{"compound": "Nb8Co2Al9", "space_group": "P-6m2, #187", "method": "r²SCAN", "max. atomic moment [μB]": 0.95, "saturation magnetisation μ_0M_s [T]": 0.00, "Fermi-level spin polarization magnitude [%]": 0.00, "energy advantage of parallel spin alignment over the best alternative arrangement [meV per magnetic atom]": -21}
{"compound": "MgV6Cu7", "space_group": "C2/m, #12", "method": "r²SCAN", "max. atomic moment [μB]": 1.51, "saturation magnetisation μ_0M_s [T]": 0.00, "Fermi-level spin polarization magnitude [%]": 0.00, "energy advantage of parallel spin alignment over the best alternative arrangement [meV per magnetic atom]": -60}
{"compound": "Sc2IrO6", "space_group": "P42/mnm", "method": "r²SCAN", "max. atomic moment [μB]": 1.10, "saturation magnetisation μ_0M_s [T]": 0.00, "energy advantage of parallel spin alignment over the best alternative arrangement [meV per magnetic atom]": -67}
{"compound": "Mg3MnO4", "space_group": "Pm-3m", "method": "r²SCAN+U", "max. atomic moment [μB]": 4.15, "saturation magnetisation μ_0M_s [T]": 0.00, "energy advantage of parallel spin alignment over the best alternative arrangement [meV per magnetic atom]": -79}
{"compound": "Cu(NO3)2", "space_group": "P2_1/c, #14", "method": "r²SCAN+U+rVV10", "remark": "the magnetic order is undecided", "max. atomic moment [μB]": 0.66, "saturation magnetisation μ_0M_s [T]": 0.11, "energy advantage of parallel spin alignment over the best alternative arrangement [meV per magnetic atom]": 0.0}
{"compound": "PrCoGe", "space_group": "P4/nmm", "method": "r²SCAN", "remark": "4f moments left out", "max. atomic moment [μB]": 1.51, "saturation magnetisation μ_0M_s [T]": 0.00, "Fermi-level spin polarization magnitude [%]": 0.00, "energy advantage of parallel spin alignment over the best alternative arrangement [meV per magnetic atom]": -37}
{"compound": "Gd3NbO7", "space_group": "Cmcm, #63", "method": "r²SCAN", "remark": "the magnetic order is undecided", "max. atomic moment [μB]": 6.87, "saturation magnetisation μ_0M_s [T]": 0.00, "energy advantage of parallel spin alignment over the best alternative arrangement [meV per magnetic atom]": -3}
{"compound": "NiNb3F18", "space_group": "P321, #150", "method": "r²SCAN+rVV10", "max. atomic moment [μB]": 0.87, "saturation magnetisation μ_0M_s [T]": 0.04, "energy advantage of parallel spin alignment over the best alternative arrangement [meV per magnetic atom]": 18}
{"compound": "Na2RuO3", "space_group": "C2/c, #15", "method": "r²SCAN", "max. atomic moment [μB]": 1.12, "saturation magnetisation μ_0M_s [T]": 0.00, "energy advantage of parallel spin alignment over the best alternative arrangement [meV per magnetic atom]": -22}
{"compound": "Sc2HfN", "space_group": "P3m1, #156", "method": "r²SCAN", "remark": "the magnetic order is undecided", "max. atomic moment [μB]": 0.48, "saturation magnetisation μ_0M_s [T]": 0.08, "Fermi-level spin polarization magnitude [%]": 9, "energy advantage of parallel spin alignment over the best alternative arrangement [meV per magnetic atom]": 8.4}
{"compound": "LiCr4Mo(CO)20(C2HNF2)3(CN)F2", "space_group": "P1", "method": "r²SCAN+rVV10", "remark": "the magnetic order is undecided", "max. atomic moment [μB]": 1.86, "saturation magnetisation μ_0M_s [T]": 0.05, "energy advantage of parallel spin alignment over the best alternative arrangement [meV per magnetic atom]": 0.0}
{"compound": "V4O9", "space_group": "C2/m", "method": "r²SCAN+D4", "remark": "the magnetic order is undecided", "max. atomic moment [μB]": 0.69, "saturation magnetisation μ_0M_s [T]": 0.15, "Fermi-level spin polarization magnitude [%]": 100, "energy advantage of parallel spin alignment over the best alternative arrangement [meV per magnetic atom]": 0.0}